Within PET-OMat-S (machine-learned potential), PtAl<sub>4</sub>Si in P4/mmm, no. 123 is found to have an elastic stiffness coefficient c<sub>44</sub> of 52.44 GPa, a Poisson's ratio (Hill) of 0.320, an aggregate compressional wave velocity V<sub>P</sub> of 5.222 km/s, a polycrystalline transverse sound velocity of 2.689 km/s and a θ<sub>D</sub>^el of 344.2 K. L12 TiIr3 in Pm-3m (at 2 GPa) was studied in HSE, where its elastic stiffness coefficient c<sub>44</sub> equals 275.8 GPa, its Poisson's ratio (Hill) equals 0.240, its aggregate compressional wave velocity V<sub>P</sub> equals 5.852 km/s, its polycrystalline transverse sound velocity equals 3.424 km/s and its θ<sub>D</sub>^el equals 468.9 K. Within MACE-MPA-0+D3(BJ) (machine-learned potential), Lu<sub>2</sub>CCl<sub>2</sub> in P-3m1, no. 164 (with the lattice vectors of Sc<sub>2</sub>CCl<sub>2</sub>) is found to have an elastic stiffness coefficient c<sub>44</sub> of 22.57 GPa and a Poisson's ratio (Hill) of 0.298. Within MACE-MPA-0 (machine-learned potential), Ru<sub>2</sub>Ge in P-62m, no. 189 is found to have an elastic stiffness coefficient c<sub>44</sub> of 109.3 GPa, a Poisson's ratio (Hill) of 0.360, an aggregate compressional wave velocity V<sub>P</sub> of 5.552 km/s, a polycrystalline transverse sound velocity of 2.594 km/s and a θ<sub>D</sub>^el of 355.4 K. Within SevenNet-l3i5 (machine-learned potential), Co<sub>5</sub>PdPt<sub>2</sub> in R3m, no. 160 is found to have an elastic stiffness coefficient c<sub>44</sub> of 40.13 GPa, a Poisson's ratio (Hill) of 0.346, an aggregate compressional wave velocity V<sub>P</sub> of 4.355 km/s, a polycrystalline transverse sound velocity of 2.113 km/s and a θ<sub>D</sub>^el of 299.8 K. LaPt<sub>3</sub> in Pm-3m, no. 221 was studied in r²SCAN, where its elastic stiffness coefficient c<sub>44</sub> equals 60.40 GPa, its Poisson's ratio (Hill) equals 0.350, its aggregate compressional wave velocity V<sub>P</sub> equals 3.760 km/s, its polycrystalline transverse sound velocity equals 1.805 km/s and its θ<sub>D</sub>^el equals 227.6 K. K2InAsI6 in R3 was studied in PET-OMAD-S (machine-learned potential), where its elastic stiffness coefficient c<sub>44</sub> equals 9.54 GPa, its Poisson's ratio (Hill) equals 0.302, its aggregate compressional wave velocity V<sub>P</sub> equals 2.256 km/s, its polycrystalline transverse sound velocity equals 1.202 km/s and its θ<sub>D</sub>^el equals 116.2 K. Within PET-OMat-S (machine-learned potential), MgLaNi2As2 in P-3m1 is found to have an elastic stiffness coefficient c<sub>44</sub> of 52.80 GPa, a Poisson's ratio (Hill) of 0.277, an aggregate compressional wave velocity V<sub>P</sub> of 4.996 km/s, a polycrystalline transverse sound velocity of 2.776 km/s and a θ<sub>D</sub>^el of 354.9 K.